Simulation summary

| crystal | symmetry | method | result |
|---|---|---|---|
| Cs3ReN3 | P21/c | r²SCAN | mass density 5.90 g/cm3; decomposition energy (negative if stable) -15 meV/atom; cohesive energy Ec 3.85 eV atom⁻¹ |
| BiInO4 | P2/c | r²SCAN | mass density 8.22 g/cm3; decomposition energy (negative if stable) 28 meV/atom; cohesive energy Ec 3.97 eV atom⁻¹ |
| Th2C | Fd-3m | r²SCAN | mass density 10.54 g/cm3; decomposition energy (negative if stable) 51 meV/atom; cohesive energy Ec 6.75 eV atom⁻¹; total density of states (TDOS) at EF 0.84 per eV per atom |
| Ru5Ir | P-62m | r²SCAN | mass density 14.19 g/cm3; decomposition energy (negative if stable) 0 meV/atom; cohesive energy Ec 6.47 eV atom⁻¹; total density of states (TDOS) at EF 0.72 per eV per atom |